DFT results

With r²SCAN+rVV10, we obtain for an N atom (in F2N; bonded to 2 F, and to Ge of the surface) of reacted NF3 (split into F2N (on Ge) and F (on Ge)) on OH/H-terminated Ge(100)-(2×1) (one of each per dimer, all OH on the same side of the dimer row) (adsorbed at an areal density of 0.78/nm²) (remark: other products may be lower) a shortest bond length N-F of 1.41 Å, a longest bond length N-F of 1.42 Å, a bond length N-Ge (to the surface) of 1.97 Å and a height above the adsorbate-free surface's top heavy atom of -0.8 Å.